formula, case, theory, work function [eV]
Ti₃Ni, "(001) surface slab, t ≈ 8 Å, outermost Ni atoms replaced with Fe", DFT (r2SCAN), 4.16